DFT (r2SCAN) predicts that an O atom (bonded to 2 In and 2 Zn; 3.55 Å from the defect) at interstitial H (charge -1; as a hydroxyl; nearest metals Ga at 2.2 Å, Ga at 2.5 Å, Ga at 2.7 Å, Zn at 2.8 Å and In at 3.0 Å) in a-InGaZnO₄ (remark: such values missed their lab check; a learned potential made the glass; metals trap two of the electrons, and in HSE06 such forms are almost never as stable as charge +1; includes a lasting rearrangement of the glass) has an oxygen-17 quadrupolar coupling C_Q of 1.60 MHz and a ηQ of 0.19.